{"compound": "cesium hexafluoroaurate(V)", "space_group": "R-3", "system": "(10-10) slab, F-terminated, with a half-occupied layer of F and F beneath, from the bulk band edges", "method": "r2SCAN meta-GGA", "electron affinity [eV]": 6.31}